Mn<sub>2</sub>Zr<sub>2</sub>CGe<sub>2</sub> (I4/mmm, no. 139) was studied in SevenNet-l3i5 (machine-learned potential), where its C44 equals 33.75 GPa, its Poisson's ratio from the Hill-averaged bulk and shear moduli equals 0.314, its longitudinal wave velocity of the polycrystalline aggregate equals 4.812 km/s, its speed of sound (shear waves, polycrystal) equals 2.506 km/s and its θ<sub>D</sub> from elastic constants equals 338.7 K.
Co3Ru2 (P4/mmm) was studied in MACE-MPA-0 (machine-learned potential), where its C44 equals 168.6 GPa, its Poisson's ratio from the Hill-averaged bulk and shear moduli equals 0.269, its longitudinal wave velocity of the polycrystalline aggregate equals 6.373 km/s, its speed of sound (shear waves, polycrystal) equals 3.584 km/s and its θ<sub>D</sub> from elastic constants equals 516.4 K.
NiAg<sub>8</sub> (I4/mmm, no. 139) was studied in MACE-MPA-0 (machine-learned potential), where its C44 equals 46.02 GPa, its Poisson's ratio from the Hill-averaged bulk and shear moduli equals 0.352, its longitudinal wave velocity of the polycrystalline aggregate equals 3.588 km/s, its speed of sound (shear waves, polycrystal) equals 1.716 km/s and its θ<sub>D</sub> from elastic constants equals 222.5 K.
SnGeO4 (I-4) was studied in MACE-MPA-0 (machine-learned potential), where its C44 equals 17.15 GPa, its Poisson's ratio from the Hill-averaged bulk and shear moduli equals 0.249, its longitudinal wave velocity of the polycrystalline aggregate equals 3.595 km/s, its speed of sound (shear waves, polycrystal) equals 2.078 km/s and its θ<sub>D</sub> from elastic constants equals 253.4 K.